DFT results

Formula; Space group; Case; Functional; Remark; Result
Au (gold); Fm-3m, no. 225; Au-site Pt impurity at the 60° dislocation (b = 1/2⟨110⟩), Burgers vector b = 1/2⟨110⟩, ξ = ⟨110⟩, glide on (111), linear defect density of 1 per 8.7 Å; GGA-PBEsol; -; "bulk value of the shortest Pt bond length 2.86 angstrom; q_Löwdin(Pt), bulk -0.12 e"
TiN(001)/a-HfO2/TiN(001) MIM structure; -; "N atom (bonded to 6 Ti at 2.05 to 2.20 Å; bonded to the added Ti; in the electrode's outer plane) at Ti on Hf's site (2.1 Å into the amorphous HfO2 from the electrode's outer plane) in a stack"; LAK ΔSCF on r2SCAN geometries; "atoms' shifts narrowly missed their lab check; one small model of the interface; the stack has a lower, rebuilt form"; "N 1s XPS peak position in binding energy (E_F = 0, calibrated to one measured peak) 397.30 eV; shift in the nitrogen 1s binding energy from its average in the interior of the electrode in the structure without the defect 0.24 eV"
NiSi2; Fm-3m; Ag migration by the vacancy mechanism, on Si's site, paired with a vacancy of Si; PBEsol on r2SCAN geometries; not checked against measurements; vacancy–solute binding energy, positive for attraction -0.25 eV
short-circuited W(110)/Hf0.5Zr0.5O2(001)/W(110) capacitor with a polar Pca2_1 film; -; 8-cation-plane film, ordered cation arrangement, bcc W electrodes strained in-plane to match the film, sharp interfaces, single domain, P referenced to the cubic fluorite phase and pointing up, H interstitial between cation planes 1 and 2 counted from the bottom, 1 per 79 Å², charge-neutral supercell; r2SCAN+rVV10; not checked against measurements; "ΔE_f(added H), H2 reference at 0 K, uncorrected 0.95 eV; number of electrons accepted from the defect by the atoms of the bottom electrode itself, from Bader charge analysis 0.21; electrons transferred from defect to top-electrode atoms (Bader) 0.03; Bader charge of the added H 0.61 e"
gaseous chlorodimethylaluminium (AlMe2Cl); -; Cl atom (bonded to Al), one molecule in free space; all-electron r2SCAN ΔSCF on r2SCAN+rVV10 geometries; its lab check passed, but lacked some of these elements; Cl 2p3/2 core-electron binding energy shift (ΔCEBE) relative to Cl bound to H in an isolated HCl molecule -2.02 eV
zinc-blende GaAs; F-43m; Au on Ga's site, charge 0, spin 1, about C3v symmetry, nucleus: As with 3 Ga at 2.43 to 2.46 Å and 1 Au at 2.53 Å, 2.53 Å from the atom with the most spin, mean of 3 alike; DD-PBE0 on HSE06 geometries; "the ground state is unsure; sensitive to the k-mesh; the isotropic part lacks core polarization"; "⁷⁵As isotropic hyperfine coupling constant a_iso 47.2 MHz; axial component T of the As-75 hyperfine tensor (A∥ = a_iso + 2T) 36.1 MHz"
Ge(100) 2×1 with both atoms of every dimer bearing one Br; -; "etch step (*Ge)2GeBr2 + Br(g) → (*Ge)GeBr3 + *Ge• (Br• breaking the Ge-Ge back bond; once the site has reacted with 1 Br2), periodic surface cell, 1.28 nm² in area"; RPBE//r2SCAN+rVV10; "not checked against measurements; includes the strain of a crowded layer; one ligand starts as a bridge to another atom; without the halogen atom's spin-orbit coupling"; adsorption energy E_ads prior to reaction, with negative values for exothermic adsorption -0.20 eV
GaMe3 adsorbed on bare GaP(110); -; coverage 0.80 per nm², reacted: split into GaC2H6 (on P) and CH3 (on Ga), 1 Ga-C bond opened; ωB97M-V//r2SCAN+rVV10; "the same calculation in r2SCAN+rVV10 missed its lab check; other products may be lower"; reactive adsorption energy from the gas (negative if exothermic) -1.63 eV